When C on the Si site paired with vanadium replacing Si in 4H-carborundum (4H polytype, charge 0, spin 1/2, on the quasi-cubic site of Si and the quasi-cubic site of Si, about C1 symmetry, nucleus: Si with 4 C at 1.87 to 1.89 Å, 3.06 Å from the atom with the most spin) is calculated with PBEsol on HSE06 geometries, the net spin on the atom (in its Voronoi cell) is 0.012 electrons.

We ran PBEsol on HSE06 geometries on an interstitial Ir atom (Ir_i) in m-hafnium dioxide (charge 0, spin 1/2, about C1 symmetry, nucleus: Hf with 7 O at 2.09 to 2.27 Å and 1 Ir at 2.55 Å, 2.55 Å from the atom with the most spin) (remark: this charge is never the stable one) and found that its net spin on the atom (in its Voronoi cell) is 0.064 electrons.

We ran PBEsol on HSE06 geometries on substitutional S (SSi) in diamond cubic elemental silicon (charge +1, spin 1/2, about Td symmetry, nucleus: Si with 4 Si at 2.34 to 2.37 Å, 2.34 Å from the atom with the most spin, mean of 12 alike) and found that its net spin on the atom (in its Voronoi cell) is 0.009 electrons.

We ran hybrid DFT (HSE06) on La replacing Hf paired with Ta replacing Hf (LaHf–TaHf) in hafnium zirconate in Pc (polar orthorhombic phase, Hf and Zr in alternate (001) planes, charge +1, spin 1/2, about C1 symmetry, nucleus: Hf with 7 O at 2.03 to 2.26 Å, 2.1 Å from the atom with the most spin) (remark: a lower, rearranged state exists) and found that its net spin on the atom (in its Voronoi cell) is -0.013 electrons, its net s spin on the atom (in its PAW sphere) is -0.001 electrons and its net d spin on the atom (in its PAW sphere) is -0.012 electrons.